sphalerite-type cadmium(II) selenide was studied in DFT-r2SCAN, where its crystal density equals 5.51 g/cc, its decomposition energy ΔE<sub>d</sub> (compound minus competing phases) equals -415 meV per atom and its cohesive energy of the solid equals 2.56 eV per atom. When CdSe (F-43m) is measured, the density is 5.66 g/cm³ (zinc blende). When CdSe (P63mc) is measured, the cohesive energy is 484 kJ/mol (heats of formation).

1:2 ordered perovskite barium calcium tantalate was studied in DFT-r2SCAN, where its crystal density equals 7.21 g/cc, its decomposition energy ΔE<sub>d</sub> (compound minus competing phases) equals -70 meV per atom and its cohesive energy of the solid equals 6.66 eV per atom.

Ba<sub>2</sub>LuInO<sub>5</sub> (space group Ima2, no. 46) (no spin) was studied in r2SCAN+U, where its crystal density equals 6.80 g/cc.

beta-V2N (space group P-31m) was studied in DFT-r2SCAN, where its crystal density equals 6.21 g/cc, its decomposition energy ΔE<sub>d</sub> (compound minus competing phases) equals -119 meV per atom, its cohesive energy of the solid equals 5.80 eV per atom and its density of states at the Fermi level equals 0.51 per eV per atom. As measured, it has a density of 5.99 g/cm³ (hexagonal, theoretical density).

Tb<sub>4</sub>ZnSi<sub>3</sub> (space group Pmm2, no. 25) was studied in DFT-r2SCAN, where its crystal density equals 7.26 g/cc, its decomposition energy ΔE<sub>d</sub> (compound minus competing phases) equals 9 meV per atom and its density of states at the Fermi level equals 0.48 per eV per atom.

diopside (calcium magnesium disilicate) was studied in DFT-r2SCAN, where its crystal density equals 3.28 g/cc, its decomposition energy ΔE<sub>d</sub> (compound minus competing phases) equals -16 meV per atom and its cohesive energy of the solid equals 6.20 eV per atom. Measurements on CaMgSi2O6 (C2/c) find a density of 3.2 g/cm³ (diopside, specific gravity).

MnFe2Ge3 (space group Cmmm) was studied in DFT-r2SCAN, where its crystal density equals 7.23 g/cc, its decomposition energy ΔE<sub>d</sub> (compound minus competing phases) equals 54 meV per atom, its cohesive energy of the solid equals 4.07 eV per atom and its density of states at the Fermi level equals 0.43 per eV per atom.

ilmenite-type magnesium metagermanate was studied in DFT-r2SCAN, where its crystal density equals 4.96 g/cc and its cohesive energy of the solid equals 5.16 eV per atom. In the lab, it shows a density of 4.97 g/cm³ (ilmenite).

Within r2SCAN+U, Cu<sub>7</sub>Mn<sub>11</sub>O<sub>24</sub> (space group P1, no. 1) is found to have a crystal density of 5.44 g/cc, a decomposition energy ΔE<sub>d</sub> (compound minus competing phases) of 26 meV per atom and a density of states at the Fermi level of 0.18 per eV per atom.

Within DFT-r2SCAN, Sc<sub>4</sub>Ga<sub>2</sub>O<sub>9</sub> (space group P2<sub>1</sub>/c, no. 14) is found to have a crystal density of 4.33 g/cc, a decomposition energy ΔE<sub>d</sub> (compound minus competing phases) of 92 meV per atom and a cohesive energy of the solid of 6.33 eV per atom.

Ti3Mn (space group Fm-3m) was studied in DFT-r2SCAN, where its crystal density equals 4.99 g/cc, its decomposition energy ΔE<sub>d</sub> (compound minus competing phases) equals -2 meV per atom, its cohesive energy of the solid equals 4.38 eV per atom and its density of states at the Fermi level equals 0.93 per eV per atom.

Within DFT-r2SCAN, BaMn<sub>2</sub>Ru<sub>4</sub>O<sub>11</sub> (space group C2/c, no. 15) is found to have a crystal density of 6.78 g/cc, a decomposition energy ΔE<sub>d</sub> (compound minus competing phases) of 24 meV per atom and a cohesive energy of the solid of 5.25 eV per atom.

Within DFT-r2SCAN, RbUO<sub>3</sub> (space group Pm-3m, no. 221) is found to have a crystal density of 7.59 g/cc, a decomposition energy ΔE<sub>d</sub> (compound minus competing phases) of -62 meV per atom and a cohesive energy of the solid of 6.13 eV per atom.

Within DFT-r2SCAN, ScCu4Hg (space group F-43m) is found to have a crystal density of 9.73 g/cc, a decomposition energy ΔE<sub>d</sub> (compound minus competing phases) of -53 meV per atom, a cohesive energy of the solid of 3.57 eV per atom and a density of states at the Fermi level of 0.50 per eV per atom.

Within DFT-r2SCAN, Y<sub>3</sub>Ru (space group Pnma, no. 62) is found to have a crystal density of 5.69 g/cc, a decomposition energy ΔE<sub>d</sub> (compound minus competing phases) of -11 meV per atom, a cohesive energy of the solid of 4.96 eV per atom and a density of states at the Fermi level of 0.65 per eV per atom.

Within DFT-r2SCAN, silicon nitride imide (space group Cmc2<sub>1</sub>, no. 36) is found to have a crystal density of 2.74 g/cc, a decomposition energy ΔE<sub>d</sub> (compound minus competing phases) of -20 meV per atom and a cohesive energy of the solid of 5.43 eV per atom.

Within r2SCAN+rVV10, Sm2Ru3Ge5 (space group Ibam) is found to have a crystal density of 9.08 g/cc, a decomposition energy ΔE<sub>d</sub> (compound minus competing phases) of -36 meV per atom and a density of states at the Fermi level of 0.15 per eV per atom.

Within DFT-r2SCAN, tetragonal diplatinum silicide is found to have a crystal density of 14.99 g/cc, a decomposition energy ΔE<sub>d</sub> (compound minus competing phases) of -73 meV per atom, a cohesive energy of the solid of 6.11 eV per atom and a density of states at the Fermi level of 0.23 per eV per atom. Experimentally, Pt2Si (I4/mmm) has a density of 15.196 g/cm³ (α, ZrH2 type, at 34 at.% Si, X-ray density).

Within DFT-r2SCAN, filled skutterudite Co<sub>4</sub>SnSb<sub>12</sub> is found to have a crystal density of 7.90 g/cc, a decomposition energy ΔE<sub>d</sub> (compound minus competing phases) of 86 meV per atom, a cohesive energy of the solid of 3.15 eV per atom and a density of states at the Fermi level of 0.36 per eV per atom.

GeS (space group Cmcm) was studied in r2SCAN+rVV10, where its crystal density equals 4.33 g/cc, its decomposition energy ΔE<sub>d</sub> (compound minus competing phases) equals 88 meV per atom and its cohesive energy of the solid equals 3.78 eV per atom. Measurements on GeS (Pnma) find a cohesive energy of 715 kJ/mol, or 3.71 eV per atom (heats of formation). Measurements on GeS (amorphous) find a density of 3.31 g/cm³ (red-brown form, specific gravity).

beta-copper divanadate was studied in DFT-r2SCAN, where its crystal density equals 3.87 g/cc, its decomposition energy ΔE<sub>d</sub> (compound minus competing phases) equals -7 meV per atom and its cohesive energy of the solid equals 5.25 eV per atom. In experiments on it, the density is 3.869 g/cm³ (β (ziesite), calculated from X-ray cell).

Nb<sub>3</sub>AlC<sub>2</sub> (space group P6<sub>3</sub>/mmc, no. 194) was studied in DFT-PBEsol, where its crystal density equals 6.91 g/cc, its decomposition energy ΔE<sub>d</sub> (compound minus competing phases) equals -11 meV per atom and its density of states at the Fermi level equals 0.28 per eV per atom.

Within DFT-r2SCAN, Co3Ni2 (space group R-3m) is found to have a crystal density of 9.17 g/cc, a decomposition energy ΔE<sub>d</sub> (compound minus competing phases) of 31 meV per atom, a cohesive energy of the solid of 4.69 eV per atom and a density of states at the Fermi level of 0.89 per eV per atom.

Sc6Te2Se (space group C2/m) was studied in DFT-r2SCAN, where its crystal density equals 4.89 g/cc, its decomposition energy ΔE<sub>d</sub> (compound minus competing phases) equals 28 meV per atom, its cohesive energy of the solid equals 4.47 eV per atom and its density of states at the Fermi level equals 0.59 per eV per atom.